Crystal	Symmetry	Case	Theory	Result
As2Cu2F2Sr3	R-3m, no. 166	-	a learned potential, on slabs that it relaxed and DFT didn't	Wulff-averaged surface energy from slabs optimized by a machine learning interatomic potential without DFT relaxation 0.72 J m-2; surface area share of the dominant form in the equilibrium morphology (slabs relaxed by ML potential, not DFT) 43 %; flatness of the equilibrium crystal shape from slabs relaxed with a machine-learning potential rather than DFT 1.47; Wulff shape elongation (MLIP-relaxed slabs, no DFT relaxation) 1; Wulff shape sphericity (MLIP-relaxed slabs, no DFT relaxation) 0.89
cubic Hf3N4	I-43d, no. 220	-	a learned potential, on slabs that it relaxed and DFT didn't	Wulff-averaged surface energy from slabs optimized by a machine learning interatomic potential without DFT relaxation 2.60 J m-2; surface area share of the dominant form in the equilibrium morphology (slabs relaxed by ML potential, not DFT) 79 %; flatness of the equilibrium crystal shape from slabs relaxed with a machine-learning potential rather than DFT 1; Wulff shape elongation (MLIP-relaxed slabs, no DFT relaxation) 1; Wulff shape sphericity (MLIP-relaxed slabs, no DFT relaxation) 0.98
FInO3Sn	P42/m, no. 84	-	a learned potential, on slabs that it relaxed and DFT didn't	Wulff-averaged surface energy from slabs optimized by a machine learning interatomic potential without DFT relaxation 0.53 J m-2; surface area share of the dominant form in the equilibrium morphology (slabs relaxed by ML potential, not DFT) 80 %; flatness of the equilibrium crystal shape from slabs relaxed with a machine-learning potential rather than DFT 1; Wulff shape elongation (MLIP-relaxed slabs, no DFT relaxation) 2.65; Wulff shape sphericity (MLIP-relaxed slabs, no DFT relaxation) 0.77
ordered ZrSiTe0.5S0.5	P4mm, no. 99	face: (0 0 1)	a learned potential, on slabs that it relaxed and DFT didn't	Wulff-averaged surface energy from slabs optimized by a machine learning interatomic potential without DFT relaxation 0.73 J m-2; surface area share of the dominant form in the equilibrium morphology (slabs relaxed by ML potential, not DFT) 67 %; flatness of the equilibrium crystal shape from slabs relaxed with a machine-learning potential rather than DFT 4.22; Wulff shape elongation (MLIP-relaxed slabs, no DFT relaxation) 1; Wulff shape sphericity (MLIP-relaxed slabs, no DFT relaxation) 0.67; proportion of the equilibrium habit covered by {001} faces, based on MLP-relaxed slabs without DFT re-relaxation 67 %
C6Ca2GaPt	P-6m2, no. 187	-	a learned potential, on slabs that it relaxed and DFT didn't	Wulff-averaged surface energy from slabs optimized by a machine learning interatomic potential without DFT relaxation 1.09 J m-2; surface area share of the dominant form in the equilibrium morphology (slabs relaxed by ML potential, not DFT) 53 %; flatness of the equilibrium crystal shape from slabs relaxed with a machine-learning potential rather than DFT 3.55; Wulff shape elongation (MLIP-relaxed slabs, no DFT relaxation) 1; Wulff shape sphericity (MLIP-relaxed slabs, no DFT relaxation) 0.72
SbSc2	P4/nmm, no. 129	-	a learned potential, on slabs that it relaxed and DFT didn't	Wulff-averaged surface energy from slabs optimized by a machine learning interatomic potential without DFT relaxation 1.24 J m-2; surface area share of the dominant form in the equilibrium morphology (slabs relaxed by ML potential, not DFT) 38 %; flatness of the equilibrium crystal shape from slabs relaxed with a machine-learning potential rather than DFT 1.12; Wulff shape elongation (MLIP-relaxed slabs, no DFT relaxation) 1; Wulff shape sphericity (MLIP-relaxed slabs, no DFT relaxation) 0.93
monoclinic Dy2O3	C2/m, no. 12	-	a learned potential, on slabs that it relaxed and DFT didn't	Wulff-averaged surface energy from slabs optimized by a machine learning interatomic potential without DFT relaxation 1.11 J m-2; surface area share of the dominant form in the equilibrium morphology (slabs relaxed by ML potential, not DFT) 26 %; flatness of the equilibrium crystal shape from slabs relaxed with a machine-learning potential rather than DFT 1.28; Wulff shape elongation (MLIP-relaxed slabs, no DFT relaxation) 1.01; Wulff shape sphericity (MLIP-relaxed slabs, no DFT relaxation) 0.89
B2GeIr5Sc2	P4/mbm, no. 127	-	a learned potential, on slabs that it relaxed and DFT didn't	Wulff-averaged surface energy from slabs optimized by a machine learning interatomic potential without DFT relaxation 2.47 J m-2; surface area share of the dominant form in the equilibrium morphology (slabs relaxed by ML potential, not DFT) 47 %; flatness of the equilibrium crystal shape from slabs relaxed with a machine-learning potential rather than DFT 1.1; Wulff shape elongation (MLIP-relaxed slabs, no DFT relaxation) 1; Wulff shape sphericity (MLIP-relaxed slabs, no DFT relaxation) 0.96
AsMo2VW6	P4/nmm, no. 129	-	a learned potential, on slabs that it relaxed and DFT didn't	Wulff-averaged surface energy from slabs optimized by a machine learning interatomic potential without DFT relaxation 1.12 J m-2; surface area share of the dominant form in the equilibrium morphology (slabs relaxed by ML potential, not DFT) 78 %; flatness of the equilibrium crystal shape from slabs relaxed with a machine-learning potential rather than DFT 6.61; Wulff shape elongation (MLIP-relaxed slabs, no DFT relaxation) 1; Wulff shape sphericity (MLIP-relaxed slabs, no DFT relaxation) 0.54
Ca2Sb	I4/mmm, no. 139	face: (0 0 1)	a learned potential, on slabs that it relaxed and DFT didn't	Wulff-averaged surface energy from slabs optimized by a machine learning interatomic potential without DFT relaxation 0.68 J m-2; surface area share of the dominant form in the equilibrium morphology (slabs relaxed by ML potential, not DFT) 27 %; flatness of the equilibrium crystal shape from slabs relaxed with a machine-learning potential rather than DFT 1.03; Wulff shape elongation (MLIP-relaxed slabs, no DFT relaxation) 1; Wulff shape sphericity (MLIP-relaxed slabs, no DFT relaxation) 0.93; proportion of the equilibrium habit covered by {001} faces, based on MLP-relaxed slabs without DFT re-relaxation 27 %
FLuS	I4/m, no. 87	-	a learned potential, on slabs that it relaxed and DFT didn't	Wulff-averaged surface energy from slabs optimized by a machine learning interatomic potential without DFT relaxation 0.51 J m-2; surface area share of the dominant form in the equilibrium morphology (slabs relaxed by ML potential, not DFT) 68 %; flatness of the equilibrium crystal shape from slabs relaxed with a machine-learning potential rather than DFT 1; Wulff shape elongation (MLIP-relaxed slabs, no DFT relaxation) 1.44; Wulff shape sphericity (MLIP-relaxed slabs, no DFT relaxation) 0.86
Ruddlesden–Popper Cl2Cs2I2Pb	-	-	a learned potential, on slabs that it relaxed and DFT didn't	Wulff-averaged surface energy from slabs optimized by a machine learning interatomic potential without DFT relaxation 0.15 J m-2; surface area share of the dominant form in the equilibrium morphology (slabs relaxed by ML potential, not DFT) 44 %; flatness of the equilibrium crystal shape from slabs relaxed with a machine-learning potential rather than DFT 1.42; Wulff shape elongation (MLIP-relaxed slabs, no DFT relaxation) 1; Wulff shape sphericity (MLIP-relaxed slabs, no DFT relaxation) 0.83
xenotime ErO4P	-	-	a learned potential, on slabs that it relaxed and DFT didn't	Wulff-averaged surface energy from slabs optimized by a machine learning interatomic potential without DFT relaxation 1.09 J m-2; surface area share of the dominant form in the equilibrium morphology (slabs relaxed by ML potential, not DFT) 58 %; flatness of the equilibrium crystal shape from slabs relaxed with a machine-learning potential rather than DFT 1; Wulff shape elongation (MLIP-relaxed slabs, no DFT relaxation) 1.69; Wulff shape sphericity (MLIP-relaxed slabs, no DFT relaxation) 0.86
Mo5Sn	P4/nmm, no. 129	-	a learned potential, on slabs that it relaxed and DFT didn't	Wulff-averaged surface energy from slabs optimized by a machine learning interatomic potential without DFT relaxation 1.33 J m-2; surface area share of the dominant form in the equilibrium morphology (slabs relaxed by ML potential, not DFT) 67 %; flatness of the equilibrium crystal shape from slabs relaxed with a machine-learning potential rather than DFT 3.88; Wulff shape elongation (MLIP-relaxed slabs, no DFT relaxation) 1; Wulff shape sphericity (MLIP-relaxed slabs, no DFT relaxation) 0.68
Ca3NdNi4	R-3m, no. 166	-	a learned potential, on slabs that it relaxed and DFT didn't	Wulff-averaged surface energy from slabs optimized by a machine learning interatomic potential without DFT relaxation 0.77 J m-2; surface area share of the dominant form in the equilibrium morphology (slabs relaxed by ML potential, not DFT) 45 %; flatness of the equilibrium crystal shape from slabs relaxed with a machine-learning potential rather than DFT 2.14; Wulff shape elongation (MLIP-relaxed slabs, no DFT relaxation) 1; Wulff shape sphericity (MLIP-relaxed slabs, no DFT relaxation) 0.86
K2MgCl4	I4/mmm	-	a learned potential, on slabs that it relaxed and DFT didn't	Wulff-averaged surface energy from slabs optimized by a machine learning interatomic potential without DFT relaxation 0.23 J m-2; surface area share of the dominant form in the equilibrium morphology (slabs relaxed by ML potential, not DFT) 42 %; flatness of the equilibrium crystal shape from slabs relaxed with a machine-learning potential rather than DFT 1.32; Wulff shape elongation (MLIP-relaxed slabs, no DFT relaxation) 1; Wulff shape sphericity (MLIP-relaxed slabs, no DFT relaxation) 0.85